Simulation summary

* ScMnTlS₃ [Cmcm, #63]: r2SCAN magnitude of the Mn spin magnetic moment with spin-orbit coupling 3.90 Bohr magnetons
* C₁₄H₁₀AgN₅O₃S₂ [P2/c, #13]: r2SCAN+rVV10 energy above hull (E_hull) 380 meV/atom, atomisation energy per atom 4.94 eV atom⁻¹, mass density 2.10 g/cm^3
* ordered Na₀.₅Li₀.₅GaCl₄ [I-4m2, #119]: r2SCAN+rVV10 computed electronic band gap 4.8 eV
* Fe₂NbHf₃ [P4/mmm, #123]: r2SCAN computed energy gap including spin-orbit interaction 0.00 eV
* Tm5(BO3)2F9 [C2/c]: r2SCAN mean Tm Bader volume 11.4 Å3, mean B Bader volume 1.3 Å3, mean O Bader volume 11.9 Å3, mean F Bader volume 12.0 Å3
* Na2BaGeTe4 [I-42m]: HSE06 computed Eg^dir 0.72 eV, computed energy gap including spin-orbit interaction 0.75 eV, computed smallest same-k valence-to-conduction gap with SOC 0.75 eV
* RuZnMg₂O₆ [R3, #146]: r2SCAN unsigned quadrupole coupling constant (QCC) of Ru 74.7 MHz, highest nuclear quadrupole resonance frequency of ruthenium 22.4 MHz
* Li₂HgHF₆ [C2/m, #12]: r2SCAN cell volume per atom 11 Å³ per atom
* Mo₂WV₂ [C2/m, #12]: r2SCAN cell volume per atom 15 Å³ per atom
* Al₃NiSc₃Ge₂ [P-62m, #189]: r2SCAN average interband ε₂ between 800 and 2500 nm 18
* CaGeTe2 [Pm]: r2SCAN+rVV10 CBM effective mass 0.29 m_e
* Ga₇NiLa₂ [P4mm, #99]: r2SCAN ε2^inter(3 eV) 17, ε2^inter(5 eV) 7.6
* TlBa2F8 [Imm2]: r2SCAN E_form -3.0 eV atom⁻¹
* Al₄IrSrSi₂ [P4/mmm, #123]: r2SCAN plasma frequency ωp 3.39 eV, root-mean-square Fermi velocity 6.21 ×10⁵ m/s, ρ0 × λ 28.3 ×10⁻¹⁶ Ω m², minimum plasma frequency 2.86 eV, largest principal value of ωp 3.63 eV, ρ × λ (best axis) 24.9 ×10⁻¹⁶ Ω m²
* ZnNa₂SbH [P2₁/m, #11]: r2SCAN + spin-orbit coupling valence-band spin-splitting energy 0.00 meV, VB spin-splitting coefficient α 0.00 eV Å, magnitude of the conduction-band spin splitting 0.00 meV, spin-splitting coefficient αCB 0.00 eV Å
* Ba2CaAl2As4 [C2/m]: r2SCAN+rVV10 bulk modulus B0 48 GPa
* RbTl2AsBr6 [R-3]: r2SCAN+rVV10 electric field gradient Vzz at Rb 3.48 ×10²¹ V/m², rubidium electric field gradient (EFG) asymmetry parameter 0.00, unsigned quadrupole coupling constant (QCC) of Rb 11.2 MHz, highest nuclear quadrupole resonance frequency of rubidium 5.61 MHz, electric field gradient Vzz at Tl 1.17 ×10²¹ V/m², thallium electric field gradient (EFG) asymmetry parameter 0.00
* Al₃Pt₄Y [R-3m, #166]: r2SCAN elastic stiffness C11 279 GPa, elastic stiffness C12 124 GPa, elastic stiffness C13 104 GPa, elastic stiffness C33 167 GPa, elastic stiffness C44 70.6 GPa, elastic stiffness C14 0.6 GPa
* ZrNiSe₂ [P2/m, #10]: r2SCAN wavelength at the reflectance minimum 490 nm, R at the reflectance dip 39 %
* Rb₄As₃ [Cmcm, #63]: r2SCAN+rVV10 closest As–As contact distance 2.41 Å, minimum rubidium–arsenic bond distance d_min 3.54 Å
* CoTaTi₄ [Cmmm, #65]: r2SCAN on-site magnetic moment m_Ta 0.20 Bohr magnetons, on-site magnetic moment m_Co 1.46 Bohr magnetons
* Ta₃ZrMg₄N₈ [R-3m, #166]: r2SCAN ε2^inter(3 eV) 2.7, ε2^inter(5 eV) 2.6
* LiGe₃P₃ [Pmc2₁, #26]: r2SCAN shifted to the HSE06 gap long-wavelength refractive index 3.23, ε_inf 10.4, index of refraction n for 589 nm light 3.79, Δn(λ → ∞) 0.106, birefringence at 589 nm 0.235, direct absorption onset at α = 1 μm⁻¹ 1.97 eV
* Y3Co2Zn9 [Immm]: r2SCAN mean Y Bader volume 15.7 Å3, mean Co Bader volume 16.1 Å3, mean Zn Bader volume 17.6 Å3
* SnLa₄Sb₂ [I-42d, #122]: r2SCAN+rVV10 E_form -1.2 eV atom⁻¹
* GaHg₂LiS₄ [I-42m, #121]: r2SCAN energy above hull (E_hull) 21 meV/atom, atomisation energy per atom 2.84 eV atom⁻¹, mass density 5.49 g/cm^3, energy of formation including the spin-orbit interaction -0.704 eV atom⁻¹
* L21 TiRu₂Si: r2SCAN band-gap shift per unit pressure -7.6 meV/GPa, computed volumetric deformation potential of the energy gap 2.02 eV, computed slope of the minimum direct gap vs. ln(V/V0) -1.60 eV, bulk modulus (K) 266 GPa
* TaHfCa₂As₄ [P2/m, #10]: r2SCAN G 57.0 GPa, Young's modulus (Y) 140 GPa, Poisson ratio (ν) 0.23, mass density 7.02 g/cm^3, bulk modulus (K) 85.3 GPa, A^U 0.78
* GaZnAg₄ [Pnma, #62]: r2SCAN cell volume per atom 16 Å³ per atom
* VLi₅O₄F [Cc, #9]: r2SCAN+U E_form -2.4 eV atom⁻¹
* Sn₄PdNi₂ [R-3m, #166]: r2SCAN density of electronic states at εF 0.31 per eV per atom
* La2CuZn3Ge4 [P-4m2]: r2SCAN unsigned quadrupole coupling constant (QCC) of Cu 9.47 MHz, highest nuclear quadrupole resonance frequency of copper 4.73 MHz